Simulation summary

Mo diffusion along the bcc W Σ3[1-10](111) STGB
functional: DFT-PBEsol
remark: the same calculation in r2SCAN missed its lab check
E<sub>a</sub> along [1-10], with any defect formation energy included: 2.09 eV
E<sub>a</sub> along [11-2], with any defect formation energy included: 2.09 eV
minimum activation energy over directions, referenced to bulk diffusion: -3.01 eV
activation enthalpy of s·δ·D<sub>gb</sub> relative to volume diffusion, lowest-energy direction: -3.12 eV

grain-boundary diffusion of W along the Σ11 (113)[1-10] symmetric tilt boundary of fcc Ir
functional: DFT-PBEsol
remark: the same calculation in r2SCAN missed its lab check
E<sub>a</sub> along [1-10], with any defect formation energy included: 3.15 eV
E<sub>a</sub> along [33-2], with any defect formation energy included: 4.53 eV
minimum activation energy over directions, referenced to bulk diffusion: -2.01 eV
activation enthalpy of s·δ·D<sub>gb</sub> relative to volume diffusion, lowest-energy direction: -2.07 eV

Sc diffusion along the coincidence interface of Rh(111) with O-terminated α-quartz SiO2(0001), matched at 13:4 surface cells, rotated by 13.9°, SiO2 strained by -1.5% and -1.5%
functional: DFT-PBEsol
remark: the same calculation in r2SCAN missed its lab check; an idealized interface; metastable, as the host can rebuild around the defect
E<sub>a</sub> along [-101], with any defect formation energy included: 1.58 eV
E<sub>a</sub> along [1-21], with any defect formation energy included: 1.58 eV
minimum activation energy over directions, referenced to bulk diffusion: -2.27 eV
activation enthalpy of s·δ·D<sub>gb</sub> relative to volume diffusion, lowest-energy direction: -5.01 eV

Si diffusion along the coherent interface of W(001) with TiN(001), 1:1 coincidence cell, rotation angle 0°, TiN strained by 5.9% and 5.9%
functional: RPBE
remark: the same calculation in r2SCAN missed its lab check; an idealized interface
E<sub>a</sub> along [010], with any defect formation energy included: 5.26 eV
E<sub>a</sub> along [-100], with any defect formation energy included: 5.26 eV
minimum activation energy over directions, referenced to bulk diffusion: 0.57 eV
activation enthalpy of s·δ·D<sub>gb</sub> relative to volume diffusion, lowest-energy direction: 0.35 eV

N diffusion within the Σ5 symmetric tilt grain boundary with (310) boundary plane and [001] tilt axis in fcc Cu
functional: DFT-r2SCAN
remark: this method missed its lab check
E<sub>a</sub> along [001], with any defect formation energy included: 0.64 eV
E<sub>a</sub> along [1-30], with any defect formation energy included: 1.03 eV
minimum activation energy over directions, referenced to bulk diffusion: -0.44 eV
activation enthalpy of s·δ·D<sub>gb</sub> relative to volume diffusion, lowest-energy direction: -1.36 eV

diffusive transport of platinum along the Cu(111)/TiN(111) coincidence interface (TiN terminated by N), 4:3 coincidence cell, rotation angle 30°, TiN strained by -2.4% and -2.4%
functional: DFT-PBEsol
remark: the same calculation in r2SCAN missed its lab check; an idealized interface
E<sub>a</sub> along [-101], with any defect formation energy included: 2.07 eV
E<sub>a</sub> along [1-21], with any defect formation energy included: 2.07 eV
minimum activation energy over directions, referenced to bulk diffusion: -0.35 eV
activation enthalpy of s·δ·D<sub>gb</sub> relative to volume diffusion, lowest-energy direction: -0.36 eV

silver diffusion along the (11-21)[1-100] symmetric tilt grain boundary in hexagonal close-packed ruthenium
functional: DFT-r2SCAN
remark: this method missed its lab check
E<sub>a</sub> along [1-100], with any defect formation energy included: 3.22 eV
E<sub>a</sub> along [11-2-6], with any defect formation energy included: 3.23 eV
minimum activation energy over directions, referenced to bulk diffusion: -1.58 eV
activation enthalpy of s·δ·D<sub>gb</sub> relative to volume diffusion, lowest-energy direction: -2.06 eV

P diffusion along the coincidence interface of Ru(0001) with Ti-terminated TiN(111), matched at 16:13 surface cells, rotated by 13.9°, TiN strained by 0.3% and 0.3%
functional: DFT-r2SCAN
remark: this method missed its lab check; an idealized interface
E<sub>a</sub> along [2-1-10], with any defect formation energy included: 3.59 eV
E<sub>a</sub> along [01-10], with any defect formation energy included: 3.59 eV
minimum activation energy over directions, referenced to bulk diffusion: -0.03 eV
activation enthalpy of s·δ·D<sub>gb</sub> relative to volume diffusion, lowest-energy direction: -1.42 eV